Computed values

Formula & Functional & Remark & Result \\
\hline
TiC(100) on top of SnO₂(100) & r2SCAN+rVV10 & this method failed a lab check: work of separation & ideal work of separation 1.69 J/m² \\
P2/c ScNbO4(010) on R3m InGaZnO4(11-20) & r2SCAN+rVV10 & - & ideal work of separation 1.12 J/m²; shortest interatomic distance across the interface 2.01 Å; interface dipole (ID) 0.204 eV \\
Fm-3m Au(110) on Pm-3m ScF3(110), fit 2 & r2SCAN+rVV10 & this method failed a lab check: work of separation & ideal work of separation 0.329 J/m² \\
Ru(0001) on MgCO3(10−14) (calcite structure) & r2SCAN+rVV10 & this method failed a lab check: a work of adhesion's change between two substrates & ideal work of separation 0.670 J/m²; work of adhesion (limited to the metal's work of cohesion) 0.670 J/m²; contact angle 142 ° \\
SnSe₂(0001) on top of ZrMo₂O₈(20-1) & r2SCAN+rVV10 & - & ideal work of separation 0.221 J/m²; shortest interatomic distance across the interface 2.85 Å; interface dipole (ID) -0.339 eV \\
Ti(10-11) on top of In₂O₃(110) & r2SCAN+rVV10 & this method failed a lab check: work of separation & ideal work of separation 5.04 J/m² \\
PbI₂(0001) [4H polytype] on top of CsICl₂(12-32) & r2SCAN+rVV10 & - & ideal work of separation 0.144 J/m²; shortest interatomic distance across the interface 3.55 Å; interface dipole (ID) -0.0203 eV \\
P42/mnm SnO2(100) on Immm CsS(011) & r2SCAN+rVV10 & - & ideal work of separation 0.434 J/m²; shortest interatomic distance across the interface 2.93 Å; interface dipole (ID) 3.05 eV \\